{"compound": "W (tungsten)", "space_group": "Pm-3n", "system": "gallium diffusion by exchange with a vacancy, replacing tungsten, with a tungsten-site vacancy as its partner", "method": "RPBE on r2SCAN geometries", "remark": "the same calculation in r2SCAN missed its lab check on differences between solutes", "activation energy of diffusion with equilibrium vacancies [eV]": 5.99, "activation energy of diffusion at a fixed vacancy concentration [eV]": 2.52}
{"compound": "otherwise H-covered Si(110)", "system": "band of the antisymmetric deformation of SiH3 bonded to Si (2 modes per cell) at the reacting site after the step Si2H6(g) → Si2H5* + H* (at two bonded surface atoms (bare Si and bare Ge)), 1.3 nm² cell", "method": "PBEsol", "remark": "not checked against measurements; the product may have lower forms; rough, from few k-points", "infrared intensity (per cell, summed over both in-plane directions) [km/mol]": 66}
{"compound": "aqueous conversion of [Y(C3H2O4)(OH)(H2O)4] (pentagonal bipyramidal, singlet, ligand bound by 2 carboxyl O) to [Y(C3H2O4)(OH)(H2O)6] (dodecahedral, singlet, ligand bound by 1 carboxyl O)", "system": "balanced by liquid water; ligand, in any protonation state: malonate", "method": "LC-ωPBE-D3(BJ)/SMD//B3LYP-D4 with no outer waters", "remark": "not checked against measurements", "standard Gibbs energy change at 25 °C [kJ/mol]": 34.3}
{"compound": "β-ZrF4(100) with one ZrF4 adunit", "system": "ligand transfer F* + SiCl4 → Cl* + SiFCl3, which hands Cl to the added Zr atom (originally bonded to 6 F; already with 1 Cl in place of as many F), simulation cell with a 1.54 nm² cross-section parallel to the surface", "method": "transition-state theory on HSE06-D3(BJ)//r2SCAN+rVV10", "remark": "r2SCAN+rVV10 missed its lab check on barriers", "log10 of the rate of crossing the barrier in s⁻¹ (from the gas at 1 Torr, per free site, 150 °C)": -2.9, "log10 of the rate of crossing the barrier in s⁻¹ (from the gas at 1 Torr, per free site, 250 °C)": -2.3, "log10 of the rate of crossing the barrier in s⁻¹ (from the gas at 1 Torr, per free site, 350 °C)": -1.9, "log10 of the rate constant of crossing the barrier in s⁻¹ (from the adsorbed state, 150 °C)": 2.4, "log10 of the rate constant of crossing the barrier in s⁻¹ (from the adsorbed state, 250 °C)": 4.1, "log10 of the rate constant of crossing the barrier in s⁻¹ (from the adsorbed state, 350 °C)": 5.3}
{"compound": "gaseous TiOI", "system": "name: iodooxotitanium", "method": "G0W0@ωB97X-D3(BJ)//ωB97X-D3(BJ)", "remark": "not checked against measurements", "binding energy of occupied level 1 (counted from the highest, with levels of like energy grouped) [eV]": 8.6, "binding energy of occupied level 2 (counted from the highest, with levels of like energy grouped) [eV]": 9.7, "binding energy of occupied level 3 (counted from the highest, with levels of like energy grouped) [eV]": 9.7, "binding energy of occupied level 4 (counted from the highest, with levels of like energy grouped) [eV]": 9.7, "binding energy of occupied level 5 (counted from the highest, with levels of like energy grouped) [eV]": 10.4, "binding energy of occupied level 6 (counted from the highest, with levels of like energy grouped) [eV]": 10.4}
{"compound": "a shorted capacitor of polar (Pca21) Hf0.5Zr0.5O2 (111) between Pt(111) electrodes", "system": "6 cation planes thick, ordered alloy, fcc Pt strained to fit the film, abrupt single-domain model, polarization counted from cubic fluorite, with W in place of all the outermost cations and 1 O added for each outermost cation at its top interface, polarized away from the top interface, planes counted from the interface that the polarization points away from", "method": "r2SCAN+rVV10", "remark": "not checked against measurements; an electrode reconstructed; the film became distorted at an interface", "out-of-plane polar cation-anion offset in cation plane 1 [Å]": -0.19, "out-of-plane polar cation-anion offset in cation plane 2 [Å]": 0.17, "out-of-plane polar cation-anion offset in cation plane 3 [Å]": 0.16, "out-of-plane polar cation-anion offset in cation plane 4 [Å]": 0.17, "out-of-plane polar cation-anion offset in cation plane 5 [Å]": 0.17, "out-of-plane polar cation-anion offset in cation plane 6 [Å]": 0.23}
{"compound": "PH3 adsorbed on graphite(0001)", "system": "coverage 0.77 per nm², intact", "method": "rev-vdW-DF2//r2SCAN+rVV10", "remark": "not checked against measurements", "adsorption energy (negative if bound) [eV]": -0.20}
{"compound": "Ta-doped 2H-MoTe2 (P63/mmc) with 2% of Mo sites substituted (2.6×10²⁰ cm⁻³)", "system": "layered bulk crystal, periodic neutral dopants, pristine r2SCAN+rVV10 cell, no SOC", "method": "r2SCAN on r2SCAN+rVV10 geometries", "remark": "the same calculation in HSE06 missed its lab check", "optical effective mass along c (undoped host with as many holes in rigid bands) [m_e]": 1.85, "optical effective mass perpendicular to c (undoped host with as many holes in rigid bands) [m_e]": 1.14}
{"compound": "the reaction Cu(hfac)(vtms)* → Cu(vtms)* + hfac* on Al-terminated θ-CuAl2(001) precovered with 5.5 C2H5 per nm²", "system": "1.83 nm² cell, hfac: hexafluoroacetylacetonate, vtms: vinyltrimethylsilane, SiC5H12", "method": "harmonic transition-state theory on optB88-vdW//rev-vdW-DF2", "remark": "the same calculation in rev-vdW-DF2 missed its lab check on clean surfaces' barriers; the surface itself rearranges; the layer rearranges into a higher form than its reference, and a lower one may exist; any barrier to entering the layer is left out; no saddle was found on the path; may be too fast, as any rise to the separated fragments isn't counted", "log10 of the reaction probability per collision from the gas (300 °C, if the layer doesn't block it)": -6.9}
{"compound": "reaction [CH3][N]1[SiH]2[N]([CH3])[C]12[CH3]* → cyclo[C(CH3)N(CH3)SiHN(CH3)]* on Ni(111)", "method": "optB88-vdW//rev-vdW-DF2", "remark": "not checked against measurements", "reaction energy (each species adsorbed separately) [eV]": 0.61}
{"compound": "Mo2C (dimolybdenum carbide)", "space_group": "Pbcn", "system": "F bound to the Mo vacancy", "method": "r²SCAN", "remark": "not checked against measurements", "log10 of the vacancies per host atom needed to trap half of the F (100 °C)": -31.2, "log10 of the vacancies per host atom needed to trap half of the F (400 °C)": -17.2, "log10 of the vacancies per host atom needed to trap half of the F (800 °C)": -10.7}
{"compound": "GaAs (gallium arsenide)", "space_group": "F-43m", "system": "Se_As at the Ga core of the 90° Shockley partial dislocation, Burgers vector 1/6⟨112⟩, line along ⟨110⟩, glide plane (111), core structure: glide set, with the double-period reconstruction, one defect per 16.0 Å of line", "method": "r²SCAN", "remark": "this method missed its lab check in Si; includes the potential of a charged line, which depends on the cell", "binding energy to the dislocation (positive if they attract, Fermi level 0.21 eV above the valence band) [eV]": 0.55, "binding energy to the dislocation (positive if they attract, Fermi level 0.82 eV above the valence band) [eV]": 0.55}